DFT results

formula  case  theory  remark  result
low-density a-InGaZnO4 (ρ = 5.53 g/cm³)  O atom (bonded to 5 Zn; 3.52 Å from the defect) at an O vacancy (charge 0; the missing O was bonded to 1 In, 2 Ga and 1 Zn; nearest metals Ga at 1.7 Å, Zn at 1.8 Å, In at 2.4 Å, Ga at 2.5 Å and Ga at 3.4 Å)  r2SCAN  not checked against measurements; a learned potential made the glass; with the core hole its sign may differ  O 1s XPS binding energy shift (initial-state approximation) referenced to the mean of all O sites in the defect-free film 0.40 eV; initial-state O 1s core-level shift (CLS) from the same atom's binding energy in the pristine structure 0.01 eV
a-InGaZnO (In:Ga:Zn = 2:2:1)  O atom (neighbours Ga at 1.81 Å (which has 4 O), Zn at 1.91 Å (4 O), In at 2.11 Å (6 O)), defect-free, quenched sample 3  r2SCAN  not checked against measurements; a learned potential made the glass  O 1s XPS binding energy shift (initial-state approximation) referenced to the mean of all O sites in the defect-free film -0.30 eV
a-InGaZnO (In:Ga:Zn = 4:2:3)  O atom (neighbours Ga at 1.98 Å (which has 6 O), In at 2.06 Å (5 O), In at 2.09 Å (5 O); 3.71 Å from the defect) at an O vacancy holding one H (charge +1; as H on metal; the missing O was bonded to 1 In, 1 Ga and 2 Zn; nearest metals Zn at 1.9 Å, Zn at 2.0 Å, Ga at 2.9 Å, Ga at 3.0 Å and In at 3.7 Å)  r2SCAN  not checked against measurements; a learned potential made the glass; includes a lasting rearrangement of the glass; without the cell's charged background, about 0.2 eV higher per unit of positive charge; with the core hole its sign may differ  O 1s XPS binding energy shift (initial-state approximation) referenced to the mean of all O sites in the defect-free film -0.24 eV; initial-state O 1s core-level shift (CLS) from the same atom's binding energy in the pristine structure -0.26 eV
amorphous In-Ga-Zn oxide (In:Ga:Zn = 1:1:4)  O atom (bonded to 4 Zn; 3.34 Å from the defect) at interstitial H (charge -1; as a hydroxyl; nearest metals Zn at 2.2 Å, Zn at 2.4 Å, Zn at 2.4 Å, Ga at 2.6 Å and In at 2.9 Å)  r2SCAN  not checked against measurements; a learned potential made the glass; it may ionize in a larger cell; metals trap two of the electrons, and in HSE06 such forms are almost never as stable as charge +1; without the cell's charged background, about 0.2 eV higher per unit of positive charge; with the core hole its sign may differ  O 1s XPS binding energy shift (initial-state approximation) referenced to the mean of all O sites in the defect-free film -0.50 eV; initial-state O 1s core-level shift (CLS) from the same atom's binding energy in the pristine structure -0.20 eV
a-InGaZnO (In:Ga:Zn = 4:1:1)  O atom (bonded to 3 In and 1 Zn; 2.63 Å from the defect) at an O vacancy holding two H (charge +2; as one H on metal and a hydroxyl; the missing O was bonded to 3 In and 1 Zn; nearest metals Zn at 1.9 Å, In at 2.1 Å, In at 2.2 Å, In at 2.4 Å and In at 3.6 Å)  r2SCAN  not checked against measurements; a learned potential made the glass; without the cell's charged background, about 0.2 eV higher per unit of positive charge; with the core hole its sign may differ  O 1s XPS binding energy shift (initial-state approximation) referenced to the mean of all O sites in the defect-free film 0.15 eV; initial-state O 1s core-level shift (CLS) from the same atom's binding energy in the pristine structure 0.33 eV
a-InGaZnO (In:Ga:Zn = 1:1:2)  O atom (bonded to 1 In, 1 Ga and 1 Zn; 2.85 Å from the defect) at an O vacancy holding one H (charge -1; as H on metal; the missing O was bonded to 2 Ga and 1 Zn; nearest metals Ga at 1.6 Å, Zn at 2.0 Å, In at 3.0 Å, Zn at 3.2 Å and Zn at 3.4 Å)  r2SCAN  not checked against measurements; a learned potential made the glass; it may ionize in a larger cell; metals trap two of the electrons, and in HSE06 such forms are almost never as stable as charge +1; includes a lasting rearrangement of the glass; without the cell's charged background, about 0.2 eV higher per unit of positive charge; with the core hole its sign may differ  O 1s XPS binding energy shift (initial-state approximation) referenced to the mean of all O sites in the defect-free film -0.33 eV; initial-state O 1s core-level shift (CLS) from the same atom's binding energy in the pristine structure 0.01 eV
a-InGaZnO (In:Ga:Zn = 5:1:6)  O atom (bonded to 2 In and 1 Zn; to 2 In and 2 Zn without the defect; 2.84 Å from the defect) at interstitial H (charge -1; as H on metal; nearest metals Zn at 1.7 Å, Zn at 1.8 Å, Zn at 2.7 Å, Zn at 3.1 Å and Zn at 3.2 Å)  r2SCAN  not checked against measurements; a learned potential made the glass; usually not the lowest form at this charge; without the cell's charged background, about 0.2 eV higher per unit of positive charge; with the core hole its sign may differ  O 1s XPS binding energy shift (initial-state approximation) referenced to the mean of all O sites in the defect-free film -0.29 eV; initial-state O 1s core-level shift (CLS) from the same atom's binding energy in the pristine structure -0.22 eV
In-Ga-O in the amorphous phase (In:Ga at. ratio 1:1)  O atom (bonded to 3 In and 1 Ga; 3.01 Å from the defect) at interstitial H (charge +1; as a hydroxyl; nearest metals Ga at 2.4 Å, In at 2.6 Å, Ga at 2.9 Å, In at 3.0 Å and In at 3.2 Å)  r2SCAN  not checked against measurements; a learned potential made the glass; without the cell's charged background, about 0.2 eV higher per unit of positive charge; with the core hole its sign may differ  O 1s XPS binding energy shift (initial-state approximation) referenced to the mean of all O sites in the defect-free film 0.16 eV; initial-state O 1s core-level shift (CLS) from the same atom's binding energy in the pristine structure 0.15 eV
In-Zn-O in the amorphous phase (In:Zn at. ratio 1:3)  O atom (bonded to 1 In and 3 Zn; 3.06 Å from the defect) at interstitial H (charge +1; as a hydroxyl; nearest metals Zn at 2.5 Å, Zn at 2.5 Å, Zn at 2.6 Å, Zn at 2.6 Å and Zn at 2.6 Å)  r2SCAN  not checked against measurements; a learned potential made the glass; includes a lasting rearrangement of the glass; without the cell's charged background, about 0.2 eV higher per unit of positive charge; with the core hole its sign may differ  O 1s XPS binding energy shift (initial-state approximation) referenced to the mean of all O sites in the defect-free film -0.01 eV; initial-state O 1s core-level shift (CLS) from the same atom's binding energy in the pristine structure -0.18 eV
Ga-Zn-O in the amorphous phase (Ga:Zn at. ratio 1:2)  O atom (bonded to 4 Zn; 3.12 Å from the defect) at interstitial H (charge -1; as a hydroxyl; nearest metals Ga at 2.3 Å, Ga at 2.5 Å, Ga at 2.6 Å, Zn at 3.1 Å and Zn at 3.1 Å)  r2SCAN  not checked against measurements; a learned potential made the glass; metals trap two of the electrons, and in HSE06 such forms are almost never as stable as charge +1; without the cell's charged background, about 0.2 eV higher per unit of positive charge; with the core hole its sign may differ  O 1s XPS binding energy shift (initial-state approximation) referenced to the mean of all O sites in the defect-free film -0.35 eV; initial-state O 1s core-level shift (CLS) from the same atom's binding energy in the pristine structure -0.15 eV
In-Zn-O in the amorphous phase (In:Zn at. ratio 1:1)  O atom (bonded to 3 In; 2.66 Å from the defect) at an O vacancy (charge 0; the missing O was bonded to 2 In and 2 Zn; nearest metals Zn at 1.6 Å, In at 2.0 Å, Zn at 2.1 Å, In at 2.3 Å and Zn at 3.4 Å)  r2SCAN  not checked against measurements; a learned potential made the glass; it may ionize in a larger cell; with the core hole its sign may differ  O 1s XPS binding energy shift (initial-state approximation) referenced to the mean of all O sites in the defect-free film -0.09 eV; initial-state O 1s core-level shift (CLS) from the same atom's binding energy in the pristine structure 0.25 eV
a-InGaZnO (In:Ga:Zn = 1:2:1)  O atom (bonded to 1 In, 1 Ga and 1 Zn; to 1 In and 2 Ga without the defect; 3.03 Å from the defect) at interstitial H (charge -1; as H on metal; nearest metals Zn at 1.5 Å, Ga at 2.1 Å, In at 3.3 Å, Zn at 3.4 Å and Ga at 3.5 Å)  r2SCAN  not checked against measurements; a learned potential made the glass; usually not the lowest form at this charge; includes a lasting rearrangement of the glass; without the cell's charged background, about 0.2 eV higher per unit of positive charge; with the core hole its sign may differ  O 1s XPS binding energy shift (initial-state approximation) referenced to the mean of all O sites in the defect-free film -0.32 eV; initial-state O 1s core-level shift (CLS) from the same atom's binding energy in the pristine structure -0.14 eV